Calculated properties

Formula  Space group  Theory  Interband contribution to ε$_{2}$ at 0.5 eV  Interband contribution to ε$_{2}$ at 0.75 eV  Interband contribution to ε$_{2}$ at 1 eV  Interband contribution to ε$_{2}$ at 1.25 eV  Interband contribution to ε$_{2}$ at 1.5 eV  Interband contribution to ε$_{2}$ at 2 eV
intermetallic SrPtGa$_{2}$  Cmcm  DFT (r2SCAN)  40  31  32  28  22  16